DFT results

La2RhSe in R-3m, (11-20) surface, 4.1 Å film by HSEsol+SOC (remark: doubtful: it includes the strain energy of another functional's geometry) → surface energy per unit area 0.87 J/m²
BaCu4As2 in R-3m, (10-10) surface, 4.8 Å film by GGA-PBEsol → surface energy per unit area 1.03 J/m²
Sc5Rh4Sn in P4/mmm, (110) surface, 8.9 Å film by PET-OMAD-S (machine-learned potential) → surface energy per unit area 1.45 J/m²
(11$\bar{2}$0) rhombohedral NiPt$_{2}$Co surface in R$\bar{3}$m, #166, 12.0 Å slab by r2SCAN+rVV10 (remark: doubtful: it includes the strain energy of another functional's geometry) → surface energy per unit area 2.54 J/m²
(100) tetragonal Al$_{2}$Ni$_{2}$Sc surface in P4/nmm, #129, 3.8 Å slab by vdW-DF-cx (remark: doubtful: it includes the strain energy of another functional's geometry) → surface energy per unit area 1.68 J/m²
(11$\bar{2}$0) rhombohedral VMgN$_{2}$ surface in R$\bar{3}$m, #166, 4.3 Å slab by DFT-LDA (remark: doubtful: it includes the strain energy of another functional's geometry) → surface energy per unit area 2.73 J/m²
Hf2Ir in I4/mmm, (100) surface, 6.5 Å film by SG4 → surface energy per unit area 2.68 J/m²
(010) orthorhombic Li$_{2}$O surface in Pnma, #62, 4.6 Å slab by PET-OMAD-S (machine-learned potential) → surface energy per unit area 0.81 J/m²